Calculated properties

Within PBEsol+D3(BJ)-ATM, Mg4TeSe3 in Pm-3m (-2% biaxial strain in the (111) plane) is found to have an energy relative to the unstrained cell of 7.152 meV/atom and a mean in-plane stress, positive in tension of -2.822 GPa. PtS in P42/m (-3% uniaxial strain along [110]) was studied in r2SCAN, where its energy relative to the unstrained cell equals 7.717 meV/atom and its uniaxial stress, positive in tension equals -4.721 GPa. Within r2SCAN, YScInN3 in P3m1, No. 156 (-1.5% biaxial strain in the (10-10) plane) is found to have an energy relative to the unstrained cell of 7.550 meV/atom and a mean in-plane stress, positive in tension of -6.163 GPa. tantalum pentoxide (Ta2O5) in Cmmm, No. 65 (+1.2% shear strain between [100] and [010]) was studied in PBEsol, where its energy relative to the unstrained cell equals 0.093 meV/atom and its shear stress equals 0.163 GPa.